DFT results

We ran LDA on Rh1 Sb1 V1 in #216 (at 5 GPa) and found that its average volume per atom is 17.2 A^3/atom.
We ran r2SCAN+D3(BJ) on H1 Te2 Y1 in #11 and found that its average volume per atom is 29.5 A^3/atom.
We ran MACE-MPA-0 (machine-learned potential) on Ca1 Mg1 Te2 in #166 (-2.4% biaxial strain in the (0001) plane) and found that its average volume per atom is 28.5 A^3/atom.
When Au1 Cu2 In2 Sb1 in #166 is calculated with r2SCAN, the average volume per atom is 20.1 A^3/atom.
We ran r2SCAN+D3(BJ) on titanium triselenide (TiSe$_3$) in #11 and found that its average volume per atom is 21.6 A^3/atom.
We ran LDA on Br2 Cl1 In1 in #1 and found that its average volume per atom is 28.0 A^3/atom.
When Ge7 Pb1 Si1 Sn1 in #8 is calculated with PET-OMAD-S (machine-learned potential), the average volume per atom is 25.2 A^3/atom.
We ran PBEsol on Co1 Ir3 Sb4 Te4 in #146 (-2.4% biaxial strain in the (0001) plane) and found that its average volume per atom is 20.7 A^3/atom.
We ran PBEsol on TaNbMn2 in P4/mmm and found that its average volume per atom is 13.9 A^3/atom.
When Br6 K2 La1 Rb1 in #146 is calculated with LDA, the average volume per atom is 37.4 A^3/atom.
When La2AgIn3 in Cm is calculated with r2SCAN, the average volume per atom is 27.4 A^3/atom.
We ran rVV10 on ordered InSe$_{2.5}$S$_{0.5}$ in #1 (-1% uniaxial strain along [001]) and found that its average volume per atom is 28.7 A^3/atom.
We ran GAM on Ge1 Ru2 Ti1 in #123 and found that its average volume per atom is 13.8 A^3/atom.
We ran r2SCAN on Au3 Cr1 in #221 and found that its average volume per atom is 17.1 A^3/atom.
When ordered In$_{0.25}$Al$_{0.75}$Sb in #121 is calculated with r2SCAN, the average volume per atom is 30.8 A^3/atom.
When F6 Sc1 Tl1 in #148 (at 10 GPa) is calculated with HSE06, the average volume per atom is 12.5 A^3/atom.